Calculated properties

According to PBE, Os3ReSm2 in P63/mmc, #194 has a volume of 18.8 Å³/atom.

According to r2SCAN+U, CrO4Os in Cmmm, #65 has a heat of formation of -1.70 eV per atom.

At the HSE06 level, CdCsCu3F12 in R-3m, #166 shows a volume of 16.6 Å³/atom.

At the r2SCAN+U level, Li2Mn2O5 in C2/m, #12 shows a volume of 9.4 Å³/atom.

According to PBE, AgHgF7 in C2/c has a magnetic moment of 0.00 Bohr magnetons per atom.

At the r2SCAN level, AuPSr2 in R-3m, #166 shows a density of 5.32 g/cm^3, a ΔE vs. competing phases of 65 meV/atom and an atomisation energy per atom of 3.64 eV per atom.

At the r2SCAN level, CuNa2O4Si in P42/m, #84 shows a volume of 12.3 Å³/atom.

According to HSE06, HgI2O2Pb2 in C2/m, #12 has a calculated smallest direct gap of 2.96 eV.

At the r2SCAN+rVV10 level, K4(SO4)Te in P3m1 shows a calculated VBM–CBM gap of 3.46 eV.

According to r2SCAN, UCoNi in Imma has an elastic shear modulus of 67 GPa and a Young's modulus of 179 GPa.

At the r2SCAN level, BaCu2O5Y in P4/mmm, #123 shows a density of 6.46 g/cm^3, a ΔE vs. competing phases of 22 meV/atom, an atomisation energy per atom of 5.25 eV per atom and a density of states at the Fermi level of 0.04 per eV per atom.

At the r2SCANh level, lutetium oxyhydroxide in R-3m, #166 shows a heat of formation of -2.82 eV per atom.

At the r2SCAN+U level, MnO3V in Cc, #9 shows a density of 4.92 g/cm^3 and a ΔE vs. competing phases of 63 meV/atom.

According to r2SCAN+rVV10, BrMoNbO5 in Cm, #8 has a density of 4.72 g/cm^3, a ΔE vs. competing phases of 61 meV/atom and an atomisation energy per atom of 5.75 eV per atom.

At the r2SCAN level, Co4NiCu in P-6 shows a density of 9.17 g/cm^3, a ΔE vs. competing phases of 87 meV/atom, an atomisation energy per atom of 4.50 eV per atom and a density of states at the Fermi level of 0.65 per eV per atom.

According to GW (G0W0@r2SCAN), α-zinc sulfate has a calculated VBM–CBM gap of 7.54 eV.

At the r2SCAN+rVV10 level, AgBiRb2 in Cmcm, #63 shows a heat of formation of -0.39 eV per atom.

At the r2SCAN level, IrZn in R-3m, #166 shows a heat of formation of -0.20 eV per atom.

At the r2SCAN level, double perovskite O6OsSr2Y shows a volume of 13.8 Å³/atom.

At the r2SCAN level, CaHfLu2O6 in P21, #4 shows a magnetic moment of 0.00 Bohr magnetons per atom.

At the r2SCAN level, Co2H6LiMg in P4/mmm, #123 (non-spin-polarized) shows a volume of 6.7 Å³/atom.

According to PBE, Fe3Co3Ga2 in Im-3m has a calculated VBM–CBM gap of 0.00 eV.

According to r2SCAN, Ga4MgNiPt in P4/mmm, #123 has a magnetic moment of 0.00 Bohr magnetons per atom.

At the HSE06+D3 level, iridium(III) selenide in Pbcn, #60 (non-spin-polarized) shows a volume of 17.5 Å³/atom.